{"compound": "CaLaPdAu", "space_group": "Amm2", "system": "on the lattice of CaLaPdCu", "method": "OFR2", "DOS within ~0.2 eV of E_F [states/eV per atom]": 0.643, "mean Fermi velocity ⟨v_F⟩ [10⁵ m/s]": 4.338}
{"compound": "Nb2C", "space_group": "P-3m1", "system": "-3.6% uniaxial strain along [0001]", "method": "optB88-vdW", "DOS within ~0.2 eV of E_F [states/eV per atom]": 0.549, "mean Fermi velocity ⟨v_F⟩ [10⁵ m/s]": 3.203, "energy relative to the unstrained structure [meV per atom]": 21.46, "uniaxial stress σ (positive in tension) [GPa]": -13.25}
{"compound": "tetragonal AgZr2Mg2", "space_group": "#139", "method": "r2SCAN+SOC", "DOS within ~0.2 eV of E_F [states/eV per atom]": 0.585}
{"compound": "orthorhombic Pd3Ca2", "space_group": "#71", "method": "BEEF-vdW", "DOS within ~0.2 eV of E_F [states/eV per atom]": 0.352}
{"compound": "monoclinic Bi2Te5", "space_group": "#12", "method": "HSE06+D3(BJ)", "DOS within ~0.2 eV of E_F [states/eV per atom]": 0.056}
{"compound": "hexagonal SnHfCu", "space_group": "#186", "system": "at the lattice parameters of CuTiSn", "method": "TM", "DOS within ~0.2 eV of E_F [states/eV per atom]": 0.309}
{"compound": "rhombohedral ZnSnSbBi", "space_group": "#160", "method": "HISS+SOC", "DOS within ~0.2 eV of E_F [states/eV per atom]": 0.118}
{"compound": "MoVP", "space_group": "P-62m", "method": "PBEsol", "DOS within ~0.2 eV of E_F [states/eV per atom]": 0.795}
{"compound": "La7In", "space_group": "Fm-3m", "method": "WC", "DOS within ~0.2 eV of E_F [states/eV per atom]": 1.410}
{"compound": "hexagonal SnRh3", "space_group": "#194", "method": "AM05", "DOS within ~0.2 eV of E_F [states/eV per atom]": 0.822}
{"compound": "cubic MoTi2Nb", "space_group": "#225", "method": "HSE06", "DOS within ~0.2 eV of E_F [states/eV per atom]": 1.548, "mean Fermi velocity ⟨v_F⟩ [10⁵ m/s]": 4.509}
{"compound": "tetragonal Ru2SrGeAs", "space_group": "#107", "system": "(001) in-plane biaxial strain of +3%", "method": "SCAN", "DOS within ~0.2 eV of E_F [states/eV per atom]": 0.466}
{"compound": "cubic IrMoZrTi", "space_group": "#216", "system": "at the lattice parameters of TiTaMoIr", "method": "HSE06", "DOS within ~0.2 eV of E_F [states/eV per atom]": 0.544, "mean Fermi velocity ⟨v_F⟩ [10⁵ m/s]": 5.139}
{"compound": "tetragonal CuTiZr2", "space_group": "#123", "system": "(100) in-plane biaxial strain of +2%", "method": "TASK", "DOS within ~0.2 eV of E_F [states/eV per atom]": 0.679, "mean Fermi velocity ⟨v_F⟩ [10⁵ m/s]": 2.983}
{"compound": "CdCo2P2", "space_group": "I4/mmm", "system": "+1.5% biaxial strain in the (100) plane", "method": "HSE06", "DOS within ~0.2 eV of E_F [states/eV per atom]": 0.287, "energy relative to the unstrained structure [meV per atom]": 4.879, "average in-plane stress (tensile positive) [GPa]": 3.975}
{"compound": "orthorhombic NbTaN2", "space_group": "#25", "method": "r2SCAN+SOC", "DOS within ~0.2 eV of E_F [states/eV per atom]": 0.036}